DFT results

compound; symmetry; case; method; result
SrPb3S4; R-3m; +1% uniaxial strain along [1-100]; r²SCAN; ⟨ε_⊥⟩ -0.299 %
Si5Ge; P3m1; -; HSE06; computed lowest direct bandgap 2.108 eV